Computed values

amorphous In-Ga oxide (In:Ga = 3:1), O atom (bonded to 3 In and 1 Ga; 3.44 Å from the defect) at interstitial H (charge -1; as H on metal; nearest metals Ga at 1.7 Å, In at 2.0 Å, Ga at 2.6 Å, In at 3.6 Å and Ga at 3.7 Å) by HSE06 on r2SCAN geometries (remark: such values missed their lab check; a learned potential made the glass; usually not the lowest form at this charge) -> electric quadrupole coupling constant C_Q of the O-17 nucleus 2.75 MHz
amorphous oxide of In and Ga in the atomic ratio 2:1, O atom (bonded to 3 In; 2.95 Å from the defect) at an O vacancy (charge +2; the missing O was bonded to 2 In and 1 Ga; nearest metals Ga at 2.1 Å, In at 2.3 Å, In at 2.4 Å, In at 3.4 Å and In at 3.6 Å) by HSE06 on r2SCAN geometries (remark: such values missed their lab check; a learned potential made the glass) -> electric quadrupole coupling constant C_Q of the O-17 nucleus 6.27 MHz
amorphous In-Ga-Zn oxide (In:Ga:Zn = 2:3:1), O atom (bonded to 1 In and 2 Ga; 2.71 Å from the defect) at an O vacancy holding one H (charge +1; as H on metal; the missing O was bonded to 2 Ga and 1 Zn; nearest metals Ga at 1.7 Å, Ga at 1.7 Å, Zn at 2.6 Å, Ga at 3.5 Å and Zn at 3.5 Å) by LAK on r2SCAN geometries (remark: such values missed their lab check; a learned potential made the glass; includes a lasting rearrangement of the glass) -> electric quadrupole coupling constant C_Q of the O-17 nucleus 4.51 MHz
amorphous In-Ga-Zn oxide (In:Ga:Zn = 1:2:1), O atom (bonded to 1 In, 1 Ga and 2 Zn; 3.38 Å from the defect) at an O vacancy holding one H (charge -1; as H on metal; the missing O was bonded to 1 In, 1 Ga and 1 Zn; nearest metals Ga at 1.6 Å, Zn at 1.7 Å, In at 2.5 Å, Zn at 3.2 Å and Ga at 3.2 Å) by LAK on r2SCAN geometries (remark: such values missed their lab check; a learned potential made the glass; metals trap two of the electrons, and in HSE06 such forms are almost never as stable as charge +1) -> electric quadrupole coupling constant C_Q of the O-17 nucleus 2.36 MHz
amorphous oxide of In and Zn in the atomic ratio 1:5, O atom (bonded to 2 In and 2 Zn at 2.01 to 2.32 Å), defect-free, melt-quenched sample 4 by r2SCAN (remark: such values missed their lab check; a learned potential made the glass) -> electric quadrupole coupling constant C_Q of the O-17 nucleus 3.55 MHz, asymmetry parameter of the nuclear quadrupole interaction 0.36
amorphous oxide of Ga and Zn in the atomic ratio 2:1, O atom (bonded to 3 Ga; to 3 Ga and 1 Zn without the defect; 2.96 Å from the defect) at interstitial H (charge +1; as a hydroxyl; nearest metals Ga at 2.3 Å, Ga at 2.4 Å, Ga at 2.6 Å, Ga at 3.3 Å and Ga at 3.3 Å) by HSE06 on r2SCAN geometries (remark: such values missed their lab check; a learned potential made the glass) -> electric quadrupole coupling constant C_Q of the O-17 nucleus 5.50 MHz
amorphous In-Ga-Zn oxide (In:Ga:Zn = 3:1:1), O atom (bonded to 2 In and 1 Ga; 3.29 Å from the defect) at interstitial H (charge -1; as a hydroxyl; nearest metals In at 2.6 Å, Zn at 2.8 Å, In at 2.8 Å, In at 2.9 Å and In at 3.0 Å) by LAK on r2SCAN geometries (remark: such values missed their lab check; a learned potential made the glass; it may ionize in a larger cell; metals trap two of the electrons, and in HSE06 such forms are almost never as stable as charge +1; includes a lasting rearrangement of the glass) -> electric quadrupole coupling constant C_Q of the O-17 nucleus 4.85 MHz
amorphous In-Ga-Zn oxide (In:Ga:Zn = 2:1:2), O atom (bonded to 3 In and 1 Ga; 3.36 Å from the defect) at an O vacancy holding one H (charge -1; as H on metal; the missing O was bonded to 2 In and 1 Ga; nearest metals Ga at 1.6 Å, In at 1.6 Å, In at 2.8 Å, Ga at 3.2 Å and Zn at 3.5 Å) by HSE06 on r2SCAN geometries (remark: such values missed their lab check; a learned potential made the glass; it may ionize in a larger cell; metals trap two of the electrons, and in HSE06 such forms are almost never as stable as charge +1) -> electric quadrupole coupling constant C_Q of the O-17 nucleus 3.28 MHz
amorphous oxide of In and Zn in the atomic ratio 5:1, O atom (bonded to 4 In; 3.99 Å from the defect) at an O vacancy with one H 4.1 Å away (charge +1; as H on metal; the missing O was bonded to 4 In; the metals nearest to the vacant site are In at 2.2 Å, In at 2.3 Å, In at 2.5 Å, In at 2.7 Å and Zn at 2.9 Å) by r2SCAN (remark: such values missed their lab check; a learned potential made the glass) -> electric quadrupole coupling constant C_Q of the O-17 nucleus 1.51 MHz, asymmetry parameter of the nuclear quadrupole interaction 0.28
amorphous multicomponent oxide with In, Ga and Zn cations in a mole ratio of 2:1:3, O atom (neighbours Ga at 1.95 Å (which has 5 O), Zn at 2.11 Å (3 O), In at 2.34 Å (5 O), In at 2.36 Å (6 O), In at 2.46 Å (5 O); 2.1 Å from the defect) at an O vacancy (charge 0; the missing O was bonded to 2 In and 1 Zn; nearest metals Zn at 1.3 Å, In at 2.1 Å, In at 2.2 Å, Ga at 2.9 Å and Ga at 3.0 Å) by HSE06 on r2SCAN geometries (remark: such values missed their lab check; a learned potential made the glass; the sign means little, as η is near 1) -> electric quadrupole coupling constant C_Q of the O-17 nucleus -2.31 MHz, asymmetry parameter of the nuclear quadrupole interaction 0.84
amorphous In-Ga-Zn oxide (In:Ga:Zn = 1:1:2), O atom (bonded to 1 In, 1 Ga and 1 Zn; to 1 In, 1 Ga and 2 Zn without the defect; 1.48 Å from the defect) at interstitial H (charge -1; as a hydroxyl; nearest metals Ga at 2.3 Å, Ga at 2.4 Å, In at 2.8 Å, In at 2.8 Å and Zn at 2.9 Å) by HSE06 on r2SCAN geometries (remark: such values missed their lab check; a learned potential made the glass; it may ionize in a larger cell; metals trap two of the electrons, and in HSE06 such forms are almost never as stable as charge +1; includes a lasting rearrangement of the glass) -> electric quadrupole coupling constant C_Q of the O-17 nucleus -4.06 MHz
amorphous Ga-Zn oxide (Ga:Zn = 1:5), O atom (bonded to 1 Ga and 2 Zn; 3.40 Å from the defect) at an O vacancy (charge 0; the missing O was bonded to 2 Ga and 1 Zn; nearest metals Ga at 1.3 Å, Ga at 1.5 Å, Zn at 2.6 Å, Zn at 3.1 Å and Zn at 3.1 Å) by LAK on r2SCAN geometries (remark: such values missed their lab check; a learned potential made the glass) -> electric quadrupole coupling constant C_Q of the O-17 nucleus 3.82 MHz
amorphous multicomponent oxide with In, Ga and Zn cations in a mole ratio of 1:4:1, O atom (bonded to 3 Ga; 2.66 Å from the defect) at interstitial H (charge -1; as H on metal; nearest metals In at 1.8 Å, Ga at 2.2 Å, Ga at 2.5 Å, Ga at 2.7 Å and In at 2.8 Å) by r2SCAN (remark: such values missed their lab check; a learned potential made the glass; usually not the lowest form at this charge; includes a lasting rearrangement of the glass) -> electric quadrupole coupling constant C_Q of the O-17 nucleus 5.12 MHz, asymmetry parameter of the nuclear quadrupole interaction 0.37
amorphous oxide of In and Ga in the atomic ratio 1:2, O atom (bonded to 2 In and 2 Ga; to 1 In and 2 Ga without the defect; 2.87 Å from the defect) at interstitial H (charge -1; as a hydroxyl; nearest metals Ga at 2.3 Å, In at 2.5 Å, In at 2.5 Å, In at 2.8 Å and Ga at 3.1 Å) by r2SCAN (remark: such values missed their lab check; a learned potential made the glass; metals trap two of the electrons, and in HSE06 such forms are almost never as stable as charge +1; includes a lasting rearrangement of the glass) -> electric quadrupole coupling constant C_Q of the O-17 nucleus -2.41 MHz, asymmetry parameter of the nuclear quadrupole interaction 0.49
amorphous oxide of Ga and Zn in the atomic ratio 1:1, O atom (bonded to 2 Ga and 1 Zn; 3.25 Å from the defect) at an O vacancy (charge 0; the missing O was bonded to 1 Ga and 2 Zn; nearest metals Ga at 1.4 Å, Zn at 1.5 Å, Zn at 1.8 Å, Ga at 3.3 Å and Ga at 3.4 Å) by r2SCAN (remark: such values missed their lab check; a learned potential made the glass; the sign means little, as η is near 1) -> electric quadrupole coupling constant C_Q of the O-17 nucleus 3.51 MHz, asymmetry parameter of the nuclear quadrupole interaction 0.98
amorphous oxide of In and Zn in the atomic ratio 1:3, O atom (bonded to 1 In and 3 Zn; 3.60 Å from the defect) at an O vacancy holding one H (charge -1; as H on metal; the missing O was bonded to 1 In and 3 Zn; nearest metals In at 1.7 Å, Zn at 1.9 Å, Zn at 2.0 Å, Zn at 2.2 Å and Zn at 3.1 Å) by r2SCAN (remark: such values missed their lab check; a learned potential made the glass; it may ionize in a larger cell; metals trap two of the electrons, and in HSE06 such forms are almost never as stable as charge +1) -> electric quadrupole coupling constant C_Q of the O-17 nucleus 4.41 MHz, asymmetry parameter of the nuclear quadrupole interaction 0.20
amorphous multicomponent oxide with In, Ga and Zn cations in a mole ratio of 1:3:2, O atom (bonded to 2 Ga and 1 Zn at 1.82 to 1.96 Å), defect-free, melt-quenched sample 8 by r2SCAN (remark: such values missed their lab check; a learned potential made the glass) -> electric quadrupole coupling constant C_Q of the O-17 nucleus 5.35 MHz, asymmetry parameter of the nuclear quadrupole interaction 0.30
amorphous multicomponent oxide with In, Ga and Zn cations in a mole ratio of 5:1:6, O atom (bonded to 1 In and 3 Zn; 3.72 Å from the defect) at interstitial H (charge +1; as a hydroxyl; nearest metals Zn at 2.4 Å, Zn at 2.4 Å, In at 2.6 Å, Ga at 2.7 Å and In at 2.9 Å) by LAK on r2SCAN geometries (remark: such values missed their lab check; a learned potential made the glass) -> electric quadrupole coupling constant C_Q of the O-17 nucleus 1.29 MHz
amorphous multicomponent oxide with In, Ga and Zn cations in a mole ratio of 5:1:3, O atom (bonded to 2 In and 2 Zn; 3.74 Å from the defect) at an O vacancy with one H 3.8 Å away (charge -1; as H on metal; the missing O was bonded to 1 Ga and 2 Zn; the metals nearest to the vacant site are In at 1.6 Å, In at 1.8 Å, Zn at 1.9 Å, Zn at 3.5 Å and In at 3.6 Å) by LAK on r2SCAN geometries (remark: such values missed their lab check; a learned potential made the glass; it may ionize in a larger cell; metals trap two of the electrons, and in HSE06 such forms are almost never as stable as charge +1) -> electric quadrupole coupling constant C_Q of the O-17 nucleus -1.62 MHz
amorphous Ga2O3, O atom (bonded to 3 Ga at 1.82 to 2.11 Å), defect-free, melt-quenched sample 5 by r2SCAN (remark: such values missed their lab check; a learned potential made the glass) -> electric quadrupole coupling constant C_Q of the O-17 nucleus 4.78 MHz, asymmetry parameter of the nuclear quadrupole interaction 0.03
amorphous oxide of In and Ga in the atomic ratio 1:1, O atom (bonded to 3 Ga; 3.17 Å from the defect) at an O vacancy (charge 0; the missing O was bonded to 3 In and 1 Ga; nearest metals Ga at 1.5 Å, In at 2.0 Å, In at 2.4 Å, In at 2.5 Å and Ga at 3.5 Å) by r2SCAN (remark: such values missed their lab check; a learned potential made the glass) -> electric quadrupole coupling constant C_Q of the O-17 nucleus 3.98 MHz, asymmetry parameter of the nuclear quadrupole interaction 0.65
amorphous In-Zn oxide (In:Zn = 1:2), O atom (bonded to 1 In and 3 Zn; 3.81 Å from the defect) at an O vacancy (charge +2; the missing O was bonded to 2 In and 2 Zn; nearest metals In at 2.4 Å, In at 2.4 Å, Zn at 2.5 Å, Zn at 2.5 Å and Zn at 2.8 Å) by r2SCAN (remark: such values missed their lab check; a learned potential made the glass; includes a lasting rearrangement of the glass) -> electric quadrupole coupling constant C_Q of the O-17 nucleus -2.10 MHz, asymmetry parameter of the nuclear quadrupole interaction 0.70
amorphous oxide of In and Ga in the atomic ratio 1:5, O atom (bonded to 3 Ga; 3.40 Å from the defect) at an O vacancy holding one H (charge +1; as H on metal; the missing O was bonded to 1 In and 2 Ga; nearest metals Ga at 1.8 Å, In at 2.3 Å, Ga at 3.0 Å, Ga at 3.6 Å and Ga at 3.7 Å) by HSE06 on r2SCAN geometries (remark: such values missed their lab check; a learned potential made the glass; includes a lasting rearrangement of the glass) -> electric quadrupole coupling constant C_Q of the O-17 nucleus 5.43 MHz
amorphous multicomponent oxide with In, Ga and Zn cations in a mole ratio of 1:3:6, O atom (bonded to 2 Ga and 1 Zn; 3.08 Å from the defect) (the higher in coupling of 2 such) at an O vacancy (charge +2; the missing O was bonded to 1 Ga and 3 Zn; nearest metals Ga at 2.0 Å, Zn at 2.1 Å, Zn at 2.7 Å, Zn at 2.8 Å and Ga at 3.4 Å) by r2SCAN (remark: such values missed their lab check; a learned potential made the glass) -> electric quadrupole coupling constant C_Q of the O-17 nucleus 5.63 MHz, asymmetry parameter of the nuclear quadrupole interaction 0.79
amorphous Ga-Zn oxide (Ga:Zn = 5:1), O atom (bonded to 3 Ga at 1.85 to 1.91 Å) (the higher in coupling of 2 such), defect-free, quenched sample 5 by r2SCAN (remark: such values missed their lab check; a learned potential made the glass) -> electric quadrupole coupling constant C_Q of the O-17 nucleus 6.30 MHz, asymmetry parameter of the nuclear quadrupole interaction 0.32
amorphous multicomponent oxide with In, Ga and Zn cations in a mole ratio of 1:1:4, O atom (bonded to 1 In, 1 Ga and 2 Zn; to 1 In, 1 Ga and 1 Zn without the defect; 3.79 Å from the defect) at interstitial H (charge -1; as a hydroxyl; nearest metals Zn at 2.3 Å, Zn at 2.7 Å, Zn at 2.7 Å, Ga at 2.8 Å and In at 2.8 Å) by r2SCAN (remark: such values missed their lab check; a learned potential made the glass; metals trap two of the electrons, and in HSE06 such forms are almost never as stable as charge +1; includes a lasting rearrangement of the glass) -> electric quadrupole coupling constant C_Q of the O-17 nucleus -2.50 MHz, asymmetry parameter of the nuclear quadrupole interaction 0.48
amorphous In-Ga-Zn oxide (In:Ga:Zn = 3:2:1), O atom (bonded to 2 In and 1 Ga; to 3 In and 1 Ga without the defect; 3.22 Å from the defect) at an O vacancy (charge +2; the missing O was bonded to 2 In and 1 Ga; nearest metals Ga at 2.3 Å, In at 2.5 Å, In at 2.6 Å, Zn at 2.9 Å and In at 3.1 Å) by HSE06 on r2SCAN geometries (remark: such values missed their lab check; a learned potential made the glass) -> electric quadrupole coupling constant C_Q of the O-17 nucleus 4.78 MHz
amorphous InGaZnO4 of low density (4.75 g/cm³), O atom (bonded to 2 In and 2 Zn; 3.89 Å from the defect) at an O vacancy (charge +2; the missing O was bonded to 2 Ga and 2 Zn; nearest metals Ga at 1.7 Å, Zn at 2.1 Å, Ga at 2.5 Å, Zn at 2.7 Å and Ga at 3.1 Å) by HSE06 on r2SCAN geometries (remark: such values missed their lab check; a learned potential made the glass; includes a lasting rearrangement of the glass) -> electric quadrupole coupling constant C_Q of the O-17 nucleus -2.69 MHz
amorphous oxide of In and Zn in the atomic ratio 2:1, O atom (bonded to 3 In and 1 Zn; 2.90 Å from the defect) at an O vacancy (charge 0; the missing O was bonded to 3 In; nearest metals In at 1.9 Å, In at 2.0 Å, In at 2.5 Å, Zn at 3.0 Å and Zn at 3.1 Å) by LAK on r2SCAN geometries (remark: such values missed their lab check; a learned potential made the glass) -> electric quadrupole coupling constant C_Q of the O-17 nucleus 1.39 MHz
amorphous multicomponent oxide with In, Ga and Zn cations in a mole ratio of 4:1:1, O atom (bonded to 3 In; 2.83 Å from the defect) at an O vacancy (charge 0; the missing O was bonded to 2 In and 1 Ga; nearest metals In at 1.3 Å, In at 1.9 Å, Ga at 2.6 Å, Zn at 3.1 Å and In at 3.9 Å) by r2SCAN (remark: such values missed their lab check; a learned potential made the glass) -> electric quadrupole coupling constant C_Q of the O-17 nucleus 4.79 MHz, asymmetry parameter of the nuclear quadrupole interaction 0.60
amorphous oxide of In and Zn in the atomic ratio 1:1, O atom (bonded to 2 In and 1 Zn; 3.66 Å from the defect) at interstitial H (charge -1; as a hydroxyl; nearest metals Zn at 2.3 Å, In at 2.5 Å, Zn at 2.5 Å, Zn at 2.7 Å and In at 3.0 Å) by LAK on r2SCAN geometries (remark: such values missed their lab check; a learned potential made the glass; it may ionize in a larger cell; metals trap two of the electrons, and in HSE06 such forms are almost never as stable as charge +1; includes a lasting rearrangement of the glass) -> electric quadrupole coupling constant C_Q of the O-17 nucleus 5.13 MHz